First-principles data

According to DFT-LDA, a C substitutional on P in Ta4CoP (I422, No. 97) (1 out of 4) has an electronic DOS in a window of about ±0.4 eV centered on the Fermi energy of 0.740 states/eV per atom.

At the TASK level, cesium ozonide (P21/c, No. 14) shows an electronic DOS in a window of about ±0.4 eV centered on the Fermi energy of 0.672 states/eV per atom.

At the PBEsol+DMFT level, Fe2Co (P-6m2) shows a calculated electronic band gap of 0.00 eV.

According to GGA-PBEsol, a Ru substitutional on Pt (11-fold site) in Pt2Ge (P31m, No. 157) (1 out of 18) has an electronic DOS in a window of about ±0.4 eV centered on the Fermi energy of 0.341 states/eV per atom.

According to optPBE-vdW, the (001) surface of PdAu4Ag4 (I4/mmm) (6.0 Å film) (remark: doubtful: it includes the strain energy of another functional's geometry) has a surface energy γ of 1.08 J/m^2.

At the r²SCAN level, the (101) surface of MgHf4In5 (P4/mmm) (9.2 Å film) shows an electronic DOS in a window of about ±0.2 eV centered on the Fermi energy of 0.684 states/eV per atom.

According to r²SCAN, Co substituting for Pt in Pt3In8Ga (Pm-3m) (1 in 6) has an a of 6.415 Å, an average of the 8 shortest interatomic distances from the doping site of 2.666 Å and a change in average atomic volume of -1.385 %.

At the r²SCAN+D3(BJ)-ATM level, a neutral Ba-on-Bi antisite defect in BaAgBiS3 (P21/m, No. 11) (24 atoms per supercell) (remark: doubtful) shows a total spin moment ms of the cell of 0.317 μ_B and a highest spin moment of any atom of 0.055 μ_B.

At the GGA-PBEsol level, ZrInSn (Cmcm, No. 63) shows a softest optical mode frequency at q = 0 (negative if unstable) of 66.39 cm⁻¹.

At the MACE-MPA-0+D3(BJ) (machine-learned potential) level, Ti6InGaSe (F-43m) shows a Hill shear modulus of 35.08 GPa, an E_Hill of 96.08 GPa, a frequency of the highest optical mode at Γ in the computed cell of 374.1 cm⁻¹, an energy of mixing ΔE_mix (reference states: Ti6Ga2Se and Ti6In2Se, both in space group Fm-3m) of 4.003 meV/atom, a Hill-averaged Poisson ratio of 0.369 and a longitudinal wave speed cL in a polycrystal of 5.415 km/s.

At the r²SCAN level, a neutral F-site vacancy in CsClF2 (C2/m, No. 12) (32 atoms per supercell) shows an average outward displacement of the defect's nearest neighbors of -0.471 Å and a largest host-atom relaxation distance of 0.599 Å.

At the vdW-DF2 level, a Cu substitutional on Fe in Fe2Co3Pt3 (Pmmm, No. 47) (1 out of 8) shows an electronic DOS in a window of about ±0.4 eV centered on the Fermi energy of 1.114 states/eV per atom, a spin polarisation in the vicinity of the Fermi level of -36.92 %, a total spin moment ms of the cell of 42.52 μ_B and a highest spin moment of any atom of 2.804 μ_B.

According to r²SCAN+SOC, S substituting for O in BaPtBiO6 (P312) (1 in 18) has an electronic DOS in a window of about ±0.4 eV centered on the Fermi energy of 0.453 states/eV per atom.

At the r²SCAN level, a Ta substitutional on Hf (6-fold site) in Hf3Ge2 (P4/mbm, No. 127) (1 out of 18) shows an energy of substitution of 0.72 eV.

At the HISS level, the BaPdIn (001) surface (C2/m, No. 12) (t_film = 5.7 Å) (remark: doubtful: it includes the strain energy of another functional's geometry) shows a surface energy γ of 0.41 J/m^2.

According to HSE, a (001) surface slab of Hf4VC5 (~11 Å thick ({100} of the parent cubic lattice)) has a calculated electronic band gap of 0.00 eV.

At the HSE level, a Ga substitutional on In (site 1 of 2) in MgIn2HfO6 (R3, No. 146) (1 out of 8) (remark: doubtful: it includes the strain energy of another functional's geometry) shows an energy of substitution of -0.53 eV.

At the r²SCAN level, Co4B6O13 (I-43m, No. 217) (remark: not the ground state) shows a highest spin moment of any atom of 2.561 μ_B.

At the vdW-DF-cx level, a Zr substitutional on Ca in Ca2PtAu (Fm-3m, No. 225) (1 out of 16) shows an electronic DOS in a window of about ±0.4 eV centered on the Fermi energy of 0.478 states/eV per atom.

According to DFT-LDA, an isolated sheet of Mo2S2SeTe (remark: doubtful) has a VBM depth below vacuum of 5.23 eV.

According to DFT-LDA, the IrCo6Ni5 (001) surface (Immm, No. 71) (t_film = 10.4 Å) has a calculated electronic band gap of 0.00 eV.

According to GGA-PBEsol, Eu2H3Br (P-3m1, No. 164) has a highest spin moment of any atom of 6.621 μ_B.

At the HSE03 level, the Ti3In (111) surface (Pm-3m, No. 221) (t_film = 7.1 Å) shows a calculated electronic band gap of 0.00 eV.

According to PET-OMat-S (machine-learned potential), Fe4NiAl3 (Cmmm, No. 65) has a bulk modulus B of 128 GPa.